Computed values

The C_P–P_In pair in cubic InP (space group F-43m) (charge 0, spin 1/2, about Cs symmetry, nucleus: In with 4 P at 2.56 to 2.57 Å, 6.57 Å from the atom with the most spin) was studied in DD-PBE0 on HSE06 geometries (remark: the isotropic part lacks core polarization), where its Fermi contact hyperfine parameter a of ¹¹⁵In equals 93.0 MHz and its axial component of the ¹¹⁵In hyperfine tensor, (A∥ − a_iso)/2 equals 2.98 MHz.
Re_Ga in InGaZnO4 (space group P2/m) (Ga and Zn ordered in rows, charge +2, spin 1, about Cs symmetry, nucleus: In with 6 O at 2.13 to 2.25 Å, 3.69 Å from the atom with the most spin, mean of 2 alike) was studied in r2SCAN on HSE06 geometries (remark: the isotropic part lacks core polarization), where its Fermi contact hyperfine parameter a of ¹¹⁵In equals 42.9 MHz and its axial component of the ¹¹⁵In hyperfine tensor, (A∥ − a_iso)/2 equals 2.18 MHz.
Within DFT-HSE06, the Ge_In–Zn_In pair in bixbyite In2O3 (charge +1, spin 1/2, on the In site with 6 O at a mean 2.18 Å and the In site with 6 O at a mean 2.19 Å, about C1 symmetry, nucleus: In with 6 O at 2.11 to 2.43 Å, 2.43 Å from the atom with the most spin) (remark: a lower, rearranged state exists; the isotropic part lacks core polarization) is found to have a Fermi contact hyperfine parameter a of ¹¹⁵In of -212 MHz and an axial component of the ¹¹⁵In hyperfine tensor, (A∥ − a_iso)/2 of 2.47 MHz.